Computed values

compound  symmetry  theory  elastic stiffness constant C33 [GPa]  elastic stiffness constant C44 [GPa]  isotropic Poisson ratio (VRH)  polycrystalline P-wave velocity [km/s]  transverse elastic wave velocity in the polycrystal [km/s]  Debye temperature ΘD from the average sound velocity [K]
C2 N1 Ta1 Ti2  P3̄m1  PBEsol  545.6  228.8  0.212  8.224  4.973  757.4